Computed values

We ran optPBE-vdW on Zr6SiSb2(10-10) (P-62m) (6.5 Å film) and found that its work function is 3.88 eV. We ran DFT-PBEsol on a (110)-oriented film of Ti4RhAg (about 8 Å thick, with Au for the outermost Rh) and found that its work function is 4.15 eV. We ran HISS on Zn substituting for Sn (5-fold site) in Ca2Pt4AuSn3 (C222) (1 in 9) and found that its density of states within about 0.4 eV of the Fermi level is 0.319 states/eV per atom. We ran DFT-PBEsol on Rb2Pt4Se3S3 (P1) and found that its mean electron mass is 0.40 m_e. When a neutral vanadium antisite on the Zn site in V2ZnN (R-3m) (28-atom cell) is calculated with WC, the density of states within about 0.4 eV of the Fermi level is 0.624 states/eV per atom. We ran DFT-PBEsol on BaCuSn3(100) (I4mm) (9.8 Å film) (remark: doubtful) and found that its density of states within about 0.2 eV of the Fermi level is 0.304 states/eV per atom. We ran DFT-r2SCAN on the V_Ga^0 defect (5-fold site) in Ca2Ir4Ga3Sn (P-4m2) (30-atom cell) and found that its density of states within about 0.4 eV of the Fermi level is 0.486 states/eV per atom. When a neutral Co vacancy in HfCo2P2 (P-3m1) (30-atom cell, from the pure elements) is calculated with DFT-r2SCAN, the defect formation energy is 1.03 eV.